Calculated properties

rVV10 predicts that C$_6$H$_8$Br$_2$N$_2$Ni (P2/c, #13) (remark: doubtful) has a hole mass (harmonic mean over directions) of 2.655 m_e. AM05 gives LaInS$_2$ (R$\bar{3}$m, #166) (at 0.5 gigapascals) a hole mass (harmonic mean over directions) of 0.372 m_e.